DFT results

Crystal, Space group, Case, Functional, Result
monoclinic AgLa₂As₂O, C2/m, +1.6% axial strain in the [001] direction, DFT-r2SCAN, "energy difference ΔE with respect to the unstrained lattice 0.620 meV/atom; σ (uniaxial, tension positive) 0.650 GPa"
rhombohedral HfTeHI, R3m, under +2.25% shear between [11̄00] and [0001], PET-OMAD-S+D3(BJ) (machine-learned potential), energy difference ΔE with respect to the unstrained lattice 0.910 meV/atom; τ 0.616 GPa
GaTi₄C₃ MAX phase, -, (0001) in-plane biaxial strain of -1%, PET-OMAD-S (machine-learned potential), energy difference ΔE with respect to the unstrained lattice 2.873 meV/atom; direction-averaged in-plane stress σip (positive for tension) -3.953 GPa
monoclinic Co₃FeTi₁₂, C2/m, (001) in-plane biaxial strain of -1%, PET-OMat-S (machine-learned potential), energy difference ΔE with respect to the unstrained lattice 1.956 meV/atom; direction-averaged in-plane stress σip (positive for tension) -2.079 GPa
tetragonal Ga₅FeOs₄, P4/mmm, (110) in-plane biaxial strain of -1.6%, PET-OMat-S (machine-learned potential), energy difference ΔE with respect to the unstrained lattice 8.025 meV/atom; direction-averaged in-plane stress σip (positive for tension) -6.057 GPa
rhombohedral AlSCl, R3m, +0.8% axial strain in the [112̄0] direction, PET-OMAD-S+D3(BJ) (machine-learned potential), "energy difference ΔE with respect to the unstrained lattice 0.331 meV/atom; σ (uniaxial, tension positive) 0.617 GPa"
orthorhombic Sn₂Ba₃O₇, Cmmm, (100) in-plane biaxial strain of -1.6%, DFT-PBEsol, energy difference ΔE with respect to the unstrained lattice 3.818 meV/atom; direction-averaged in-plane stress σip (positive for tension) -2.292 GPa
trigonal AlGa₄BAs₆, P3m1, (112̄0) in-plane biaxial strain of +2%, DFT-r2SCAN, energy difference ΔE with respect to the unstrained lattice 8.878 meV/atom; direction-averaged in-plane stress σip (positive for tension) 3.240 GPa
tetragonal SnTiBa₂O₆, P4/mmm, "+1.5% [001] uniaxial strain, lateral dimensions fixed", PET-OMat-S (machine-learned potential), "energy difference ΔE with respect to the unstrained lattice 2.388 meV/atom; σ (uniaxial, tension positive) 3.595 GPa"
orthorhombic SnHgCu₂Se₂S₂, Fmm2, (001) in-plane biaxial strain of +1.6%, SevenNet-0 (machine-learned potential), energy difference ΔE with respect to the unstrained lattice 1.842 meV/atom; direction-averaged in-plane stress σip (positive for tension) 0.762 GPa
tetragonal Fe₂Mn₄GeSi, P4̄m2, "(001)-plane biaxial strain: -3.6%, cell clamped out of plane", MACE-MPA-0 (machine-learned potential), energy difference ΔE with respect to the unstrained lattice 34.34 meV/atom; direction-averaged in-plane stress σip (positive for tension) -15.41 GPa
orthorhombic CuIrMoW, Pmm2, "+2% [010] uniaxial strain, lateral dimensions fixed", PET-OMat-S (machine-learned potential), "energy difference ΔE with respect to the unstrained lattice 8.029 meV/atom; σ (uniaxial, tension positive) 8.588 GPa"
monoclinic Ga₄NP₂As, Cm, "+3% [001] uniaxial strain, lateral dimensions fixed", DFT-r2SCAN, "energy difference ΔE with respect to the unstrained lattice 9.217 meV/atom; σ (uniaxial, tension positive) 5.265 GPa"
orthorhombic In₂O₃, Cmc2₁, (001) in-plane biaxial strain of -1.5%, DFT-PBEsol, energy difference ΔE with respect to the unstrained lattice 2.672 meV/atom; direction-averaged in-plane stress σip (positive for tension) -1.459 GPa
RuAl2, Fddd, "+2% biaxial strain in the (001) plane, other dimensions held", DFT-PBEsol, energy difference ΔE with respect to the unstrained lattice 13.43 meV/atom; direction-averaged in-plane stress σip (positive for tension) 7.434 GPa
tetragonal RhK₂CsO₂, I4/mmm, (001) in-plane biaxial strain of +1%, PET-OMat-S+D3(BJ) (machine-learned potential), energy difference ΔE with respect to the unstrained lattice 0.781 meV/atom; direction-averaged in-plane stress σip (positive for tension) 0.525 GPa
monoclinic Sn₂CuAs₃, Cc, under +3% shear between [100] and [010], DFT-PBEsol, energy difference ΔE with respect to the unstrained lattice 2.159 meV/atom; τ 0.913 GPa
In5AlP4As2, P3m1, +3% biaxial strain in the (11-20) plane, SevenNet-0+D3(BJ) (machine-learned potential), energy difference ΔE with respect to the unstrained lattice 14.17 meV/atom; direction-averaged in-plane stress σip (positive for tension) 2.924 GPa
trigonal ZnHg₅S₂Te₄, P3m1, -1% axial strain in the [11̄00] direction, DFT-r2SCAN, "energy difference ΔE with respect to the unstrained lattice 0.326 meV/atom; σ (uniaxial, tension positive) -0.361 GPa"
hexagonal ZnCuAs, P6₃mc, (112̄0) in-plane biaxial strain of -1.5%, SevenNet-0 (machine-learned potential), energy difference ΔE with respect to the unstrained lattice 2.416 meV/atom; direction-averaged in-plane stress σip (positive for tension) -1.478 GPa
rhombohedral Al₃In₄NAs₆, R3m, (0001) in-plane biaxial strain of +3%, DFT-PBEsol, energy difference ΔE with respect to the unstrained lattice 17.01 meV/atom; direction-averaged in-plane stress σip (positive for tension) 3.681 GPa
monoclinic Pd₂Rh₇Ni, C2, (001) in-plane biaxial strain of -0.8%, PET-OMat-S (machine-learned potential), energy difference ΔE with respect to the unstrained lattice 2.555 meV/atom; direction-averaged in-plane stress σip (positive for tension) -3.731 GPa
Ni7Mg, Fm-3m, +1% biaxial strain in the (001) plane, DFT-PBEsol, energy difference ΔE with respect to the unstrained lattice 1.376 meV/atom; direction-averaged in-plane stress σip (positive for tension) 2.009 GPa
cubic Cs₂SiF₆, Fm3̄m, "(111)-plane biaxial strain: +2%, cell clamped out of plane", DFT-PBEsol, energy difference ΔE with respect to the unstrained lattice 1.885 meV/atom; direction-averaged in-plane stress σip (positive for tension) 0.727 GPa